Simulation summary

Compound; Space group; System; Theory; Result; experiment
CuGa9Ir6La; No. 107; -; a learned potential, at 300 K with vibrations, on a structure that the potential relaxed and DFT didn't; vibrationally corrected equilibrium volume at room temperature (machine learning interatomic potential) 15.40 Å³/atom; -
AsMoTe; No. 166; -; r²SCAN+D4; "ρ 7.40 g/cc; energy above the convex hull of competing phases 35 meV per atom"; -
N3NaZr2; No. 8; -; r2SCAN; "ρ 5.48 g/cc; E_coh 6.03 eV atom⁻¹"; -
Cl6TeZn4; No. 146; -; r²SCAN+rVV10; mean atomic volume 26.5 Å³/atom; -
Sr2AlVO6; Fm-3m; -; r²SCAN, of the electrons alone, at long wavelengths; "refractive index 2.357; linear birefringence 0.000"; -
BaMg2Pd; No. 63; -; r2SCAN; "ρ 4.43 g/cc; energy above the convex hull of competing phases -24 meV per atom; E_coh 2.82 eV atom⁻¹; DOS at the Fermi level 0.60 per eV per atom"; -
NbOBr2; P2; -; r²SCAN+D4; E_f -1.78 eV atom⁻¹; -
Mg2ZnBN3; P-6m2; -; HSE06; computed minimum direct band gap 2.12 eV; -
Lu2RuZn; No. 123; -; isotropic Eliashberg theory in PBEsol; isotropic Migdal–Eliashberg critical temperature 0.1 K; -
Na2AuSbTe4; I-42m; -; HSE06; computed VBM–CBM gap 0.00 eV; -
C8K; No. 191; -; r2SCAN; mean atomic volume 12.6 Å³/atom; -
β′-CuZn; -; -; r²SCAN+rVV10, from the optical spectrum; intraband plasma frequency 9.91 eV; -
In3LiP2S2; No. 115; start: r²SCAN; GW (G0W0 from r²SCAN); computed VBM–CBM gap 2.10 eV; -
ClK; No. 194; -; r2SCAN; net spin moment 0.00 μB/atom; -
HgKLiS2; No. 119; -; G0W0 from r²SCAN (with r²SCAN's spin-orbit coupling added); "computed minimum direct band gap (G0W0+SOC) 2.36 eV; lowest direct bandgap relative to the fundamental bandgap (one-shot GW with spin-orbit interaction) 0.00 eV"; -
Ga3NbO14Ra3Si2; No. 150; -; r2SCAN; "hydrostatic piezoelectric coefficient dh 0.0 pC/N; maximum shear-mode piezoelectric charge coefficient 13.3 pC/N; max. thickness-shear k² 6.2 %"; -
NPtSr; No. 131; -; r2SCAN; net spin moment 0.00 μB/atom; -
Cd2Y; No. 139; -; PBE; net spin moment 0.00 μB/atom; -
TlLuTe2; R-3m; -; r²SCAN+rVV10; "ρ 7.99 g/cc; energy above the convex hull of competing phases -50 meV per atom; E_coh 4.14 eV atom⁻¹"; density = 7.73 g/cm³ (α-NaFeO2 type, X-ray density)
RuSb; No. 62; -; r2SCAN; phonon-limited electrical resistivity at room temperature in the lowest-resistivity direction 32.68 micro-ohm cm; -
Tl2AgCuS2; P21/c; -; r2SCAN; computed minimum direct band gap 1.02 eV; -
In2PdTe3; No. 71; -; PBEsol; mean atomic volume 25.8 Å³/atom; -
GeSSrTe; No. 31; -; r2SCAN; "ρ 4.73 g/cc; energy above the convex hull of competing phases 99 meV per atom; E_coh 3.89 eV atom⁻¹"; -
S4SiTl4; No. 82; -; r²SCAN+rVV10; bulk modulus B0 26 GPa; -